Computed values

Crystal & Symmetry & System & Theory & Remark & Result \\
\hline
Ba3AsP2 & P-62m & - & r²SCAN+rVV10 & - & κ_L along the highest-κ direction at 300 K (r2SCAN, BTE) 1.91 W/m-K \\
TiS3(201) surface & P21/m & - & r²SCAN+D4 & - & specific surface energy 0.30 J/m^2 \\
GaCdAsS & R3m & - & r2SCAN & - & κ_L along the highest-κ direction at 300 K (r2SCAN, BTE) 14.61 W/m-K \\
Nb9ZrBa4O18 & I4/mmm & - & Meep, on r²SCAN & - & wire grid polarizer contrast ratio at 365 nm 12.6 dB; TM transmittance of the wire-grid polarizer at 365 nm 66 % \\
SnZnN2 & P3m1 & - & r2SCAN & - & cell volume per atom 12.2 Å^3/atom \\
Ru3Co4(101) surface & I4/mmm & - & r2SCAN & - & vacuum work function 4.46 eV \\
In3Pd2Ba & Cmcm & - & phonons alone in r²SCAN, at 300 K & - & r2SCAN electron mean free path at 300 K, including any spin-orbit correction 5.4 nm; phonon-limited electrical resistivity at 300 K (r2SCAN, including any spin-orbit correction) 42.00 micro-ohm cm \\
IrNbGe & Pnma & compare: structure & RPBE against the same structure relaxed again & - & RPBE energy relative to the lower-energy structure reported for its trial 103 meV atom⁻¹ \\
Sc3SiN & Cmcm & - & r2SCAN & the magnetic order is undecided & maximum magnetic moment on an individual atom 0.06 μB; magnetic polarization J 0.06 T; magnitude of the spin polarization at the Fermi level 3 %; energy by which FM order is favored over the best competing order 1 meV per magnetic atom \\
Sr7Pt3 & P63mc & - & r2SCAN & - & theoretical density 5.69 g/cm³; energy above the convex hull of competing phases 26 meV atom⁻¹; atomization energy per atom 3.60 eV/atom; Fermi-level density of states 0.44 per eV per atom \\
V2TiC3 & P-3m1 & spin-orbit: if heavy & r2SCAN & - & line resistivity at 8 nm linewidth and 300 K (square cross-section, r2SCAN with any spin-orbit coupling correction) 61.0 micro-ohm cm \\
PbIn2Te(001) surface & I-42d & - & r²SCAN+rVV10 & perhaps lowered by a distortion & specific surface energy 0.41 J/m^2 \\